First-principles data

crystal, space group, case, theory, remark, result
In3AlGa2N6, P31m, -, GFN1-xTB (tight binding), without LO-TO splitting, highest-frequency Γ mode without LO–TO splitting 494 cm^-1
Sr2TiNbO6, P4/mmm, -3% biaxial strain in the (001) plane, PBE, -, cell volume per atom 12 Å³/atom